First-principles data

compound; space group; case; functional; remark; WF [eV]
Ta4Nb5Rh; P4/mmm, no. 123; (110) facet, 9.2 Å film; HSE06; -; 4.64
Mo2Al; P-3m1, no. 164; (10-11) facet, 4.4 Å film; HSE12s; -; 3.80
Mn2AuN; R-3m; (11-20) surface, 7.2 Å film; WC; -; 4.21
HfTa3Si2; Fmm2, no. 42; (110) facet, 6.6 Å film; r2SCAN+SOC; -; 3.92
Y7Pd2S2; -; (010) slab, about 15 Å thick (on the ordered crystal's own axes), with La for the outermost Y; SG4; -; 3.25
Ti2MoGe2Si4; -; (001) slab, about 13 Å thick (on the ordered crystal's own axes), with Sn for the outermost Si; HSE06; doubtful; 3.57
LaYPt2; Amm2, no. 38; (110) facet, 10.2 Å film; r2SCAN+SOC; -; 3.07
Sc5CoGa4; P4/mmm, no. 123; (110) facet, 9.1 Å film; r2SCAN; -; 3.82
Ba3Pd7In2; C2/m; (100) surface, 9.4 Å film; r2SCAN+SOC; -; 3.22
GaN; -; (110) film, about 8 Å thick, with In for the outermost Ga; r2SCAN; -; 3.88
CaCu2Al2; I4/mmm, no. 139; (100) facet, 8.3 Å film; HSE06; -; 3.78
V2In; I4/mmm, no. 139; (100) facet, 7.9 Å film; PBEsol; -; 3.67
WNi2; Immm; (110) surface, 6.4 Å film; r2SCAN; -; 5.03
HfZrPd4In2; P-6m2, no. 187; (11-20) facet, 11.2 Å film; PBEsol; -; 4.43
Ir7Rh2; P-31m; (11-20) surface, 4.7 Å film; r2SCAN+D3(BJ)+SOC; -; 5.26
Ta5Fe; P4/mmm, no. 123; (101) facet, 9.1 Å film; HSE06; doubtful; 3.61
MoRh4; I4/m; (110) surface, 8.5 Å film; r2SCAN; -; 4.47
TaRuCoZn; F-43m, no. 216; (110) facet, 12.7 Å film; r2SCAN+rVV10; -; 4.75
TaNbMo2; Cmm2, no. 35; (010) facet, 4.6 Å film; PBEsol; -; 4.61
VWTaC3; P3m1; (11-20) surface, 7.6 Å film; PBEsol; -; 4.43
Pt2PdIn4; -; (10-11) film, about 7 Å thick (on the ordered crystal's own axes), with Ga for the outermost In; r2SCAN-L; -; 4.37
Mg2Tl; P-62m; (10-10) surface, 21.1 Å film; rVV10+SOC; -; 3.93
VW; Fd-3m, no. 227; (111) facet, 14.1 Å film; HSE06; -; 3.84
NbRu3; -; (0001) slab, about 9 Å thick; rev-vdW-DF2; -; 4.79
SrLaCo; Cmcm, no. 63; (001) facet, 9.8 Å film; r2SCAN; -; 2.19
Co5Pt4; -; (110) slab, about 11 Å thick ({100} on the underlying cubic axes), with Ni for the outermost Co; r2SCAN; -; 5.14
La2AgCu; Pmn21; (100) surface, 9.4 Å film; PBEsol; -; 3.21
La2PdNiCu; P2_1/m, no. 11; (110) facet, 14.1 Å film; r2SCAN; -; 2.81
Ca2AgIn; -; (100) film, about 10 Å thick ({110} on the underlying cubic axes); r2SCAN; -; 3.12
IrNi5; Amm2, no. 38; (010) facet, 7.6 Å film; HSE06; doubtful: the k-mesh, or the interpolation on it, may be too coarse; 4.08
BaRh2GaAs; I4mm, no. 107; (100) facet, 6.3 Å film; MVS; -; 3.67
HfTa2NbC4; R3m, no. 160; (11-20) facet, 7.9 Å film; HISS; -; 3.70